CoNiCuAl2 (P3m1), Au substituting for Cu, site fraction 1/6 / PBEsol / substitution energy: -0.4 eV
La3Se4 (I-43d), Zr substituting for La, site fraction 1/12 / N12 / substitution energy: 2.3 eV
CaMgPt2Al2 (P-3m1), Zn substituting for Al, 1 in 12 / PET-OMAD-S (machine-learned potential) / substitution energy: 0.5 eV
LaLuSc2O6 (Imm2), Y substituting for Sc, 1 in 6 / r²SCAN / substitution energy: 0.7 eV
wolframite-type NiMoO4 (P2/c), Re substituting for Ni, 1 in 4 / r²SCAN (remark: not the ground state; doubtful) / substitution energy: 1.1 eV
RuAl2 (I4/mmm), Ge substituting for Al, site fraction 1/32 / rev-vdW-DF2 (remark: doubtful: it includes the strain energy of another functional's geometry) / substitution energy: 1.0 eV
Ge (P43212), Se substituting for Ge (site 1 of 2), 1 in 48 / r²SCAN+rVV10 (remark: doubtful: it includes the strain energy of another functional's geometry) / substitution energy: 1.0 eV
Mg2Sc3Hf (P4/mmm), In substituting for Mg, 1 in 8 / HSE06 / substitution energy: -1.1 eV
tetragonal yttrium disilicide, Ge substituting for Si, site fraction 1/20 / MACE-MPA-0 (machine-learned potential) / substitution energy: 0.2 eV
Cu2ZnSiSSe3 (Cm), In substituting for Zn, site fraction 1/4 / HSE06 (remark: doubtful: it includes the strain energy of another functional's geometry) / substitution energy: 1.6 eV
TiIrAu (C2/m), Ag substituting for Ir, 1 in 12 / BLYP (remark: doubtful: it includes the strain energy of another functional's geometry) / substitution energy: 0.8 eV
TaRhSi (Pnma), Nb substituting for Ta, site fraction 1/8 / HSE06 / substitution energy: -0.1 eV